Calculated properties

Within r²SCAN+rVV10, stannite-type SnCdCu2Te4(110) (remark: may be polar) is found to have a surface energy per unit area of 0.5 J/m^2.
tetragonal IrLa5S4(110) in I4/mmm was studied in r²SCAN, where its surface energy per unit area equals 0.7 J/m^2.